crystal  system  theory  remark  electric quadrupole interaction constant C_Q(⁶⁷Zn) [MHz]  electric field gradient asymmetry parameter
low-density a-InGaZnO₄ (ρ = 5.24 g/cm³)  Zn atom (bonded to 4 O; 3.20 Å from the defect) at an O vacancy holding one H (charge +1; as H on metal; the missing O was bonded to 1 In, 1 Ga and 1 Zn; nearest metals Zn at 1.8 Å, In at 2.0 Å, Ga at 2.8 Å, Zn at 3.0 Å and Zn at 3.3 Å)  DFT (r2SCAN)  such values missed their lab check; a learned potential made the glass; the structure isn't a minimum in HSE06  21.1  0.38